Calculated properties

1. GaV3O8 (P1): rMS-RPBEl largest local spin magnetic moment μ_spin 0.991 μ_B
2. BaIrRhB2 (I-4m2): DFT-r2SCAN unit-cell parameter a 3.924 Å, lattice parameter c 11.45 Å, ρ 8.552 g/cm³, mean nearest-neighbor separation 2.379 Å, shortest interatomic distance 2.107 Å
3. AgBrCl, V_Ag× defect in a sheet, cell size N_atoms = 36: DFT-PBEsol electronic density of states near the Fermi level (within about 0.4 eV) 0.699 states/eV per atom
4. LaNiCu2 (R3m): DFT-r2SCAN unit-cell parameter a 4.150 Å, lattice parameter c 14.43 Å
5. Bi3SbS2Se4 (Pm): HSE06+D3(BJ) atomic volume 26.0 Å^3/atom
6. (11-20)-oriented ZrCaP2 surface (R3m), film thickness 5.7 Å: DFT-HSE06 E_vac − E_VBM 4.15 eV
7. rocksaline MoMgN2, Cr_Mg defect, substituted fraction x = 1/8: AM05 total spin moment per cell 4 μ_B, largest local spin magnetic moment μ_spin 2.736 μ_B
8. GaCr3Mg2S8 (R-3m), Mg_Cr× defect, 28-atom supercell, elemental reference states: SevenNet-0 (machine-learned potential) (remark: not the ground state) formation energy E_f -0.73 eV
9. (010)-oriented PtLa6Se5 surface (C2/m), film thickness 6.4 Å: DFT-PBEsol electronic density of states near the Fermi level (within about 0.2 eV) 1.012 states/eV per atom
10. BeK2O2 (P21/c), N_O defect (next to 1 Be), substituted fraction x = 1/16: DFT-HSE06 (remark: doubtful: it includes the strain energy of another functional's geometry) energy of substitution 5.18 eV
11. La6Ge3I5 (P-1), V_I× defect (site 1 of 3), cell size N_atoms = 28: HISS electronic density of states near the Fermi level (within about 0.4 eV) 0.306 states/eV per atom
12. (101)-oriented ZnIr2Sc3 surface (P4/mmm), film thickness 9.1 Å: DFT-PBEsol (remark: doubtful) electronic density of states near the Fermi level (within about 0.2 eV) 0.799 states/eV per atom